Task: estimate the rev-vdW-DF2//r2SCAN+rVV10 result for ZnEt2 adsorbed on bare amorphous HfO2 (coverage 0.84 per nm², reacted: split into ZnC2H5 (on O) and C2H5 (on Hf), 1 Zn-C bond opened) (remark: not checked against measurements; one small patch, and a learned potential made the glass; other products may be lower).
Answer: energy of reactive adsorption from the gas phase, negative for exothermic adsorption -1.73 eV

Task: estimate the RPBE-D3//r2SCAN+rVV10 result for ZnEt2 adsorbed on bare β-Si3N4(10-10) (coverage 0.76 per nm², reacted: split into ZnC2H5 (on N) and C2H5 (on Si), 1 Zn-C bond opened) (remark: not checked against measurements; other products may be lower).
Answer: energy of reactive adsorption from the gas phase, negative for exothermic adsorption -4.65 eV

Q: What does rev-vdW-DF2//r2SCAN+rVV10 give for hexafluorobutadiene adsorbed on Ge(100)-(2×1), with one OH and one H on each dimer, and every OH on the same side of the row (coverage 0.78 per nm², reacted: C4HOF6 (with OH from the surface, on Ge)) (remark: not checked against measurements; other products may be lower)?
A: The energy of reactive adsorption from the gas phase, negative for exothermic adsorption is -1.34 eV.

Task: estimate the rev-vdW-DF2//r2SCAN+rVV10 result for ZnEt2 adsorbed on bare 4H-SiC(11-20) (coverage 0.93 per nm², reacted: split into ZnC2H5 (on C and Si) and C2H5 (on Si), 1 Zn-C bond opened) (remark: the same calculation in r2SCAN+rVV10 missed its lab check; other products may be lower).
Answer: energy of reactive adsorption from the gas phase, negative for exothermic adsorption -3.08 eV